Computed values

Compound & Space group & Method & Result \\
\hline
tetragonal Co2NiTi & P4/mmm & DFT (PBEsol) & volume 11 Å³/atom \\
tetragonal SnPt6Nb & P4/mmm & vdW-DF & density of states within about 0.2 eV of the Fermi level 0.691 states/eV per atom \\